hydroxylated wurtzite ZnO(0001), with 5.6 bridging OH per nm², etch step *Zn + *OH + HBr(g) → *Zn-Br + H2O(g) (HBr turning OH into H2O), A$_{cell}$ = 1.08 nm²
functional: r2SCAN+rVV10
remark: the polar slab has an unscreened field
newly formed Zn–Br bond distance in the product state: 2.59 Å